Computed values

At the HSE06 ΔSCF on r²SCAN geometries level, an In atom (with a share of the trapped electrons; neighbours O at 2.18, 2.32 and 2.46 Å; nearest metal Zn at 3.08 Å; 2.35 Å from the defect) at an O vacancy holding two H (charge 0; as one H on metal and a hydroxyl; the missing O was bonded to 3 In; nearest metals In at 2.0 Å, In at 2.1 Å, In at 2.3 Å, Zn at 3.0 Å and Zn at 3.2 Å) in glassy InGaZnO₄ (remark: not checked against measurements; a learned potential made the glass; it may ionize in a larger cell; includes a lasting rearrangement of the glass) shows an In 3d XPS binding energy shift vs. the mean over In atoms in the defect-free film of -1.01 eV.

According to transition-state theory on HSE06-D3(BJ)//r²SCAN+rVV10, the reaction O-GaMe2* + H2O + H2O → O-GaMe(OH)* + CH4 + H2O (co-reactant's ligand exchange; following O-H* + GaMe3 → O-GaMe2* + CH4; the grafted Ga is bonded to one O and one OH of the surface) on hydroxylated α-cristobalite SiO₂(101) with 4.9 single silanols per nm² (in-plane supercell area 1.63 nm²) (remark: r2SCAN+rVV10 missed its lab check on barriers) has a log10(k/s⁻¹) from the adsorbed state at 100 °C of -2.6, a log10(k/s⁻¹) from the adsorbed state at 200 °C of 0.6, a log10(k/s⁻¹) from the adsorbed state at 300 °C of 2.7 and a log10(k/s⁻¹) from the adsorbed state at 400 °C of 4.1.